Simulation summary

| formula | space group | case | method | remark | resistivity at 300 K [μΩ cm] |
|---|---|---|---|---|---|
| Mo2AsP | Pmc21 | - | PBEsol | - | 45 |
| Ti3Mo2Zn | Cmmm | - | r²SCAN | - | 30 |
| LaYSeS | R3m | - | r²SCAN | - | 34 |
| TaZr2TiN4 | Pmm2 | - | r²SCAN | - | 26 |
| AgLaSn | I4/mmm | - | PBEsol | - | 109 |
| Ta2Rh | I4/mcm | fixed Ta2Co cell | r²SCAN | - | 39 |
| Sr4Zn | Pm-3m | - | PBEsol | - | 95 |
| BaIrZnIn | R3m | - | r²SCAN | - | 55 |
| TiAg5 | P-62m | - | r²SCAN | - | 27 |
| TiMoCu | P4/nmm | - | r²SCAN | - | 13 |
| Y3InN | Pm-3m | (001) in-plane biaxial strain of +1.5% | r²SCAN | - | 27 |
| Ti4SiSn | C2/m | - | r²SCAN | - | 57 |
| Hf2CN | Pmma | - | r²SCAN | - | 39 |
| Ti3MoAl2 | P-3m1 | - | r²SCAN | doubtful | 62 |
| TaIr7 | Fm-3m | - | r²SCAN | - | 11 |
| YAg2Si2 | I4/mmm | - | PBEsol | - | 11 |
| Ta2TiN3 | P-62c | - | r²SCAN | - | 26 |
| Ti4CN3 | R-3m | - | PBEsol | - | 16 |
| V3W5 | P4/mmm | - | r²SCAN | - | 5 |
| PdPt3 | I4/mmm | fixed PdCu3 cell | PBEsol | - | 5 |
| ScRu2P2 | I4/mmm | - | r²SCAN | - | 21 |
| TaPt3 | P4/mmm | - | r²SCAN | - | 12 |
| Ba2SrCa | P4mm | - | r²SCAN | doubtful | 77 |
| Cu6ZnGe | P-6m2 | - | PBEsol | - | 7 |